cubic perovskite MnKF₃ | r2SCAN0 (remark: in its own antiferromagnetic order) | net magnetic moment μ: 0.0 μ_B/atom
cubic SrF₂ (space group Fm3̄m) | revPBE | formation energy per atom: -3.8 eV/atom [experiment: formation enthalpy = -1213 kJ/mol]